When IrSn2 in Fm-3m is calculated with PET-OMAD-S (machine-learned potential), the bulk modulus B0 is 120 GPa.

We ran DFT-PBEsol on AlB2-type VB2 in P6/mmm and found that its bulk modulus B0 is 300 GPa. As measured, VB2 (P6/mmm) has a bulk modulus of 322 GPa.

When tetragonal GaBP2 in P-4m2 is calculated with DFT (LDA), the bulk modulus B0 is 124 GPa.

When BaAlGeH in P3m1 is calculated with PET-OMAD-S (machine-learned potential), the bulk modulus B0 is 47 GPa.